When an O atom (neighbours Ga at 1.82 Å (which has 5 O), Ga at 1.88 Å (5 O), Zn at 1.92 Å (4 O); 3.46 Å from the defect) at interstitial H (charge -1; as H on metal; nearest metals In at 1.9 Å, In at 2.3 Å, Ga at 3.2 Å, In at 3.2 Å and In at 3.3 Å) in underdense amorphous InGaZnO4 of density 5.53 g/cm³ is calculated with DFT (r2SCAN) (remark: not checked against measurements; a learned potential made the glass; usually not the lowest form at this charge; without the cell's charged background, about 0.2 eV higher per unit of positive charge; with the core hole its sign may differ), the initial-state chemical shift of the O 1s binding energy from its mean in the defect-free film is -0.26 eV and the initial-state O 1s core-level binding energy shift relative to the same atom in the defect-free structure is 0.33 eV. When an O atom (bonded to 2 In and 2 Zn; 2.97 Å from the defect) at an O vacancy (charge 0; the missing O was bonded to 2 In, 1 Ga and 1 Zn; nearest metals In at 1.7 Å, Zn at 1.9 Å, In at 2.5 Å, Ga at 2.6 Å and Zn at 3.5 Å) in amorphous InGaZnO_x (In/Ga/Zn molar ratio 4/2/3) is calculated with DFT (r2SCAN) (remark: not checked against measurements; a learned potential made the glass; it may ionize in a larger cell; with the core hole its sign may differ), the initial-state chemical shift of the O 1s binding energy from its mean in the defect-free film is 0.29 eV and the initial-state O 1s core-level binding energy shift relative to the same atom in the defect-free structure is 0.14 eV. We ran DFT (r2SCAN) on an O atom (bonded to 2 In and 2 Zn; 3.14 Å from the defect) at interstitial H (charge -1; as a hydroxyl; nearest metals Zn at 2.4 Å, Zn at 2.5 Å, In at 2.6 Å, Zn at 2.7 Å and In at 2.9 Å) in amorphous In-Zn-O with In:Zn = 1:5 (remark: not checked against measurements; a learned potential made the glass; it may ionize in a larger cell; metals trap two of the electrons, and in HSE06 such forms are almost never as stable as charge +1; without the cell's charged background, about 0.2 eV higher per unit of positive charge; with the core hole its sign may differ) and found that its initial-state chemical shift of the O 1s binding energy from its mean in the defect-free film is -0.44 eV and its initial-state O 1s core-level binding energy shift relative to the same atom in the defect-free structure is -0.03 eV. When an O atom (neighbours In at 2.12 Å (which has 5 O), In at 2.23 Å (6 O), In at 2.40 Å (6 O), In at 2.43 Å (6 O); 1.73 Å from the defect) at an O vacancy holding one H (charge +1; as H on metal; the missing O was bonded to 4 In; nearest metals In at 2.2 Å, In at 2.3 Å, In at 2.5 Å, In at 2.7 Å and Zn at 2.9 Å) in amorphous In-Zn-O with In:Zn = 5:1 is calculated with DFT (r2SCAN) (remark: not checked against measurements; a learned potential made the glass; without the cell's charged background, about 0.2 eV higher per unit of positive charge; with the core hole its sign may differ), the initial-state chemical shift of the O 1s binding energy from its mean in the defect-free film is 0.37 eV and the initial-state O 1s core-level binding energy shift relative to the same atom in the defect-free structure is 0.51 eV. We ran DFT (r2SCAN) on an O atom (bonded to 2 Ga and 1 Zn; 3.22 Å from the defect) at interstitial H (charge +1; as a hydroxyl; nearest metals Zn at 2.5 Å, Zn at 2.6 Å, Zn at 2.6 Å, Zn at 2.9 Å and Zn at 3.0 Å) in amorphous InGaZnO_x (In/Ga/Zn molar ratio 1/1/2) (remark: not checked against measurements; a learned potential made the glass; includes a lasting rearrangement of the glass; without the cell's charged background, about 0.2 eV higher per unit of positive charge; with the core hole its sign may differ) and found that its initial-state chemical shift of the O 1s binding energy from its mean in the defect-free film is 0.14 eV and its initial-state O 1s core-level binding energy shift relative to the same atom in the defect-free structure is -0.04 eV. When an O atom (bonded to 3 In and 1 Zn; 3.52 Å from the defect) at an O vacancy holding two H (charge +2; as one H on metal and a hydroxyl; the missing O was bonded to 4 In; nearest metals In at 2.0 Å, In at 2.1 Å, In at 2.4 Å, In at 2.6 Å and In at 3.5 Å) in amorphous In-Zn oxide (In:Zn = 1:1) is calculated with DFT (r2SCAN) (remark: not checked against measurements; a learned potential made the glass; without the cell's charged background, about 0.2 eV higher per unit of positive charge; with the core hole its sign may differ), the initial-state chemical shift of the O 1s binding energy from its mean in the defect-free film is -0.17 eV and the initial-state O 1s core-level binding energy shift relative to the same atom in the defect-free structure is 0.09 eV. When an O atom (bonded to 2 In, 1 Ga and 1 Zn; 3.69 Å from the defect) at interstitial H (charge +1; as a hydroxyl; nearest metals Zn at 2.4 Å, In at 2.7 Å, Ga at 2.8 Å, In at 2.8 Å and Zn at 3.0 Å) in amorphous InGaZnO_x (In/Ga/Zn molar ratio 5/1/3) is calculated with DFT (r2SCAN) (remark: not checked against measurements; a learned potential made the glass; without the cell's charged background, about 0.2 eV higher per unit of positive charge; with the core hole its sign may differ), the initial-state chemical shift of the O 1s binding energy from its mean in the defect-free film is 0.18 eV and the initial-state O 1s core-level binding energy shift relative to the same atom in the defect-free structure is 0.16 eV. When an O atom (bonded to 3 Ga; 3.40 Å from the defect) at interstitial H (charge -1; as a hydroxyl; nearest metals Ga at 2.6 Å, Ga at 2.6 Å, Ga at 2.7 Å, Ga at 2.8 Å and Ga at 2.8 Å) in amorphous In-Ga-O with In:Ga = 1:5 is calculated with DFT (r2SCAN) (remark: not checked against measurements; a learned potential made the glass; metals trap two of the electrons, and in HSE06 such forms are almost never as stable as charge +1; includes a lasting rearrangement of the glass; without the cell's charged background, about 0.2 eV higher per unit of positive charge; with the core hole its sign may differ), the initial-state chemical shift of the O 1s binding energy from its mean in the defect-free film is 0.11 eV and the initial-state O 1s core-level binding energy shift relative to the same atom in the defect-free structure is 0.01 eV. We ran DFT (r2SCAN) on an O atom (bonded to 2 Ga and 1 Zn; 3.31 Å from the defect) at an O vacancy holding one H (charge +1; as H on metal; the missing O was bonded to 3 Ga; nearest metals Ga at 1.8 Å, Ga at 2.0 Å, Ga at 2.3 Å, Ga at 3.3 Å and Zn at 3.4 Å) in amorphous Ga-Zn oxide (Ga:Zn = 2:1) (remark: not checked against measurements; a learned potential made the glass; without the cell's charged background, about 0.2 eV higher per unit of positive charge; with the core hole its sign may differ) and found that its initial-state chemical shift of the O 1s binding energy from its mean in the defect-free film is 0.13 eV and its initial-state O 1s core-level binding energy shift relative to the same atom in the defect-free structure is 0.02 eV. When an O atom (bonded to 1 In, 1 Ga and 1 Zn; 2.59 Å from the defect) at interstitial H (charge -1; as H on metal; nearest metals Ga at 1.8 Å, In at 2.0 Å, Zn at 2.5 Å, In at 3.1 Å and Ga at 3.2 Å) in amorphous In-Ga-Zn oxide (In:Ga:Zn = 2:1:1) is calculated with DFT (r2SCAN) (remark: not checked against measurements; a learned potential made the glass; usually not the lowest form at this charge; without the cell's charged background, about 0.2 eV higher per unit of positive charge; with the core hole its sign may differ), the initial-state chemical shift of the O 1s binding energy from its mean in the defect-free film is -0.25 eV and the initial-state O 1s core-level binding energy shift relative to the same atom in the defect-free structure is -0.31 eV. When an O atom (neighbours Ga at 1.82 Å (which has 4 O), Ga at 1.92 Å (4 O), Zn at 1.99 Å (4 O)) in amorphous InGaZnO_x (In/Ga/Zn molar ratio 1/3/2) (defect-free, quenched sample 5) is calculated with DFT (r2SCAN) (remark: not checked against measurements; a learned potential made the glass), the initial-state chemical shift of the O 1s binding energy from its mean in the defect-free film is -0.52 eV. When an O atom (bonded to 1 In, 1 Ga and 1 Zn; 2.84 Å from the defect) at an O vacancy holding two H (charge +2; as one H on metal and a hydroxyl; the missing O was bonded to 1 Ga and 3 Zn; nearest metals Ga at 1.8 Å, Zn at 2.1 Å, Zn at 2.3 Å, Zn at 2.8 Å and Zn at 3.3 Å) in amorphous InGaZnO_x (In/Ga/Zn molar ratio 1/3/6) is calculated with DFT (r2SCAN) (remark: not checked against measurements; a learned potential made the glass; the structure isn't a minimum in HSE06; without the cell's charged background, about 0.2 eV higher per unit of positive charge; with the core hole its sign may differ), the initial-state chemical shift of the O 1s binding energy from its mean in the defect-free film is 0.22 eV and the initial-state O 1s core-level binding energy shift relative to the same atom in the defect-free structure is 0.00 eV. We ran DFT (r2SCAN) on an O atom (bonded to 3 Ga; 3.48 Å from the defect) at an O vacancy (charge 0; the missing O was bonded to 3 Ga; nearest metals Ga at 1.4 Å, Ga at 1.5 Å, Ga at 2.1 Å, Ga at 3.2 Å and Ga at 3.3 Å) in amorphous Ga-Zn-O with Ga:Zn = 5:1 (remark: not checked against measurements; a learned potential made the glass; with the core hole its sign may differ) and found that its initial-state chemical shift of the O 1s binding energy from its mean in the defect-free film is -0.41 eV and its initial-state O 1s core-level binding energy shift relative to the same atom in the defect-free structure is -0.20 eV. When an O atom (bonded to 3 Ga; 3.48 Å from the defect) at interstitial H (charge -1; as a hydroxyl; nearest metals In at 2.6 Å, In at 2.7 Å, Ga at 2.9 Å, Ga at 3.0 Å and Ga at 3.2 Å) in amorphous In-Ga oxide (In:Ga = 1:2) is calculated with DFT (r2SCAN) (remark: not checked against measurements; a learned potential made the glass; metals trap two of the electrons, and in HSE06 such forms are almost never as stable as charge +1; includes a lasting rearrangement of the glass; without the cell's charged background, about 0.2 eV higher per unit of positive charge; with the core hole its sign may differ), the initial-state chemical shift of the O 1s binding energy from its mean in the defect-free film is -0.28 eV and the initial-state O 1s core-level binding energy shift relative to the same atom in the defect-free structure is 0.13 eV. We ran DFT (r2SCAN) on an O atom (bonded to 2 In and 1 Ga; 3.46 Å from the defect) at interstitial H (charge -1; as a hydroxyl; nearest metals Ga at 2.4 Å, In at 2.6 Å, Ga at 2.9 Å, Ga at 3.0 Å and Ga at 3.1 Å) in amorphous In-Ga-O with In:Ga = 1:1 (remark: not checked against measurements; a learned potential made the glass; metals trap two of the electrons, and in HSE06 such forms are almost never as stable as charge +1; includes a lasting rearrangement of the glass; without the cell's charged background, about 0.2 eV higher per unit of positive charge; with the core hole its sign may differ) and found that its initial-state chemical shift of the O 1s binding energy from its mean in the defect-free film is -0.12 eV and its initial-state O 1s core-level binding energy shift relative to the same atom in the defect-free structure is -0.25 eV. We ran DFT (r2SCAN) on an O atom (neighbours Ga at 1.87 Å (which has 4 O), Ga at 2.05 Å (5 O), In at 2.10 Å (5 O)) in amorphous In-Ga oxide (In:Ga = 3:1) (defect-free, quenched sample 2) (remark: not checked against measurements; a learned potential made the glass) and found that its initial-state chemical shift of the O 1s binding energy from its mean in the defect-free film is 0.07 eV. We ran DFT (r2SCAN) on an O atom (bonded to 3 In; 3.46 Å from the defect) at interstitial H (charge -1; as H on metal; nearest metals In at 1.8 Å, In at 1.9 Å, Zn at 2.9 Å, In at 3.0 Å and Zn at 3.4 Å) in amorphous In-Zn-O with In:Zn = 2:1 (remark: not checked against measurements; a learned potential made the glass; usually not the lowest form at this charge; without the cell's charged background, about 0.2 eV higher per unit of positive charge; with the core hole its sign may differ) and found that its initial-state chemical shift of the O 1s binding energy from its mean in the defect-free film is -0.21 eV and its initial-state O 1s core-level binding energy shift relative to the same atom in the defect-free structure is 0.10 eV. When an O atom (bonded to 1 Ga and 3 Zn; 3.20 Å from the defect) at interstitial H (charge -1; as H on metal; nearest metals Zn at 1.6 Å, Zn at 1.8 Å, Zn at 2.6 Å, Ga at 2.9 Å and Zn at 3.2 Å) in amorphous Ga-Zn-O with Ga:Zn = 1:5 is calculated with DFT (r2SCAN) (remark: not checked against measurements; a learned potential made the glass; usually not the lowest form at this charge; without the cell's charged background, about 0.2 eV higher per unit of positive charge; with the core hole its sign may differ), the initial-state chemical shift of the O 1s binding energy from its mean in the defect-free film is 0.17 eV and the initial-state O 1s core-level binding energy shift relative to the same atom in the defect-free structure is -0.40 eV. We ran DFT (r2SCAN) on an O atom (bonded to 2 In, 1 Ga and 1 Zn; 3.24 Å from the defect) at an O vacancy (charge +2; the missing O was bonded to 2 In and 1 Ga; nearest metals In at 2.2 Å, Ga at 2.5 Å, Zn at 3.2 Å, Zn at 3.3 Å and In at 3.3 Å) in amorphous In-Ga-Zn oxide (In:Ga:Zn = 5:1:6) (remark: not checked against measurements; a learned potential made the glass; includes a lasting rearrangement of the glass; without the cell's charged background, about 0.2 eV higher per unit of positive charge; with the core hole its sign may differ) and found that its initial-state chemical shift of the O 1s binding energy from its mean in the defect-free film is 0.10 eV and its initial-state O 1s core-level binding energy shift relative to the same atom in the defect-free structure is -0.45 eV. When an O atom (bonded to 2 In and 1 Ga; 3.58 Å from the defect) at an O vacancy (charge 0; the missing O was bonded to 1 In and 2 Ga; nearest metals In at 1.6 Å, Ga at 1.7 Å, Ga at 2.1 Å, Ga at 3.5 Å and Ga at 3.7 Å) in amorphous InGaZnO_x (In/Ga/Zn molar ratio 1/2/1) is calculated with DFT (r2SCAN) (remark: not checked against measurements; a learned potential made the glass; with the core hole its sign may differ), the initial-state chemical shift of the O 1s binding energy from its mean in the defect-free film is -0.58 eV and the initial-state O 1s core-level binding energy shift relative to the same atom in the defect-free structure is -0.30 eV. We ran DFT (r2SCAN) on an O atom (bonded to 4 In; 3.85 Å from the defect) at an O vacancy holding one H (charge +1; as H on metal; the missing O was bonded to 3 In; nearest metals In at 2.3 Å, In at 2.7 Å, In at 2.8 Å, In at 2.8 Å and In at 3.6 Å) in non-crystalline In2O3 (remark: not checked against measurements; a learned potential made the glass; without the cell's charged background, about 0.2 eV higher per unit of positive charge; with the core hole its sign may differ) and found that its initial-state chemical shift of the O 1s binding energy from its mean in the defect-free film is 0.68 eV and its initial-state O 1s core-level binding energy shift relative to the same atom in the defect-free structure is 0.15 eV. We ran DFT (r2SCAN) on an O atom (bonded to 2 In and 1 Ga; to 2 In and 2 Ga without the defect; 2.37 Å from the defect) at interstitial H (charge +1; as a hydroxyl; nearest metals Ga at 2.4 Å, In at 2.7 Å, In at 2.7 Å, Ga at 2.9 Å and Ga at 3.1 Å) in amorphous InGaZnO_x (In/Ga/Zn molar ratio 4/1/1) (remark: not checked against measurements; a learned potential made the glass; without the cell's charged background, about 0.2 eV higher per unit of positive charge; with the core hole its sign may differ) and found that its initial-state chemical shift of the O 1s binding energy from its mean in the defect-free film is 0.00 eV and its initial-state O 1s core-level binding energy shift relative to the same atom in the defect-free structure is 0.07 eV. When an O atom (bonded to 4 In; 3.51 Å from the defect) at interstitial H (charge +1; as a hydroxyl; nearest metals Zn at 2.2 Å, In at 2.5 Å, In at 2.6 Å, In at 2.7 Å and In at 2.9 Å) in amorphous In-Ga-Zn oxide (In:Ga:Zn = 10:1:1) is calculated with DFT (r2SCAN) (remark: not checked against measurements; a learned potential made the glass; without the cell's charged background, about 0.2 eV higher per unit of positive charge; with the core hole its sign may differ), the initial-state chemical shift of the O 1s binding energy from its mean in the defect-free film is 0.26 eV and the initial-state O 1s core-level binding energy shift relative to the same atom in the defect-free structure is 0.04 eV. When an O atom (bonded to 1 In, 1 Ga and 1 Zn; 2.91 Å from the defect) at an O vacancy (charge +2; the missing O was bonded to 2 In and 1 Zn; nearest metals In at 2.3 Å, In at 2.6 Å, Zn at 2.8 Å, Ga at 2.9 Å and Ga at 3.4 Å) in amorphous InGaZnO_x (In/Ga/Zn molar ratio 3/2/1) is calculated with DFT (r2SCAN) (remark: not checked against measurements; a learned potential made the glass; without the cell's charged background, about 0.2 eV higher per unit of positive charge; with the core hole its sign may differ), the initial-state chemical shift of the O 1s binding energy from its mean in the defect-free film is -0.19 eV and the initial-state O 1s core-level binding energy shift relative to the same atom in the defect-free structure is 0.54 eV.